Computed values

| Formula | Case | Functional | Remark | E$_{B}$(C 1s) (adsorbate-free surface E$_{vac}$ = 0, calibrated to one experimental line) [eV] |
|---|---|---|---|---|
| α-cristobalite SiO$_{2}$(101) with OSiMe3 and OH coverages of 2.4 and 2.4 nm⁻² | C atom (in a molecule with no bond to the surface; bonded to O and 2 C; one of 2 alike) of intact adsorbed acetylacetone (enol), adsorbed at a surface density of 0.61 × 10¹⁴ per cm² | HSE06 ΔSCF on r2SCAN+rVV10 geometries | its lab check passed, but had no case like this; one of several forms of this termination; at best metastable, as a reacted form is lower | 292.62 |